Calculated properties

We ran r2SCAN on P6_3mc GaN with a substitutional In_Ga concentration of 6.1×10²⁰ cm⁻³ (1.39% of Ga sites) (periodic array of neutral dopants, at the undoped r2SCAN lattice, site symmetry 3m) (remark: not checked against measurements) and found that its mean In nearest-neighbour bond length is 2.103 Å, its min. NN distance of In is 2.101 Å, its largest distance from In to a nearest neighbor is 2.111 Å, its In offset from the regular lattice position is 0.00 Å and its avg. NN bond length of the replaced host atom (undoped) is 1.948 Å.